When MgAgAlSb2 (P-4m2) is calculated with DFT-r2SCAN, the formation energy is -0.10 eV/atom.
When Li2Se (P42/mnm) is calculated with r2SCAN+rVV10, the formation energy is -1.30 eV/atom. When Li2Se (Fm-3m) is measured, the formation enthalpy is -434.1 kJ/mol, or -1.5 eV/atom (298 K, average of two measurements, calorimetry).